First-principles data

* CsCeSiS₄ [#62]: r²SCAN+rVV10 sulfur 3p occupation number per atom 4.7, centre of gravity of the occupied S 3p states with respect to the top of the valence band -3.24 eV